[r²SCAN] BaCa2Ag3 (P4/mmm): quadrupole coupling size (Ca) = 1.66 MHz, highest NQR line (Ca) = 0.355 MHz
[r²SCAN] ErPd2Sn (Fm-3m): bulk modulus = 124 GPa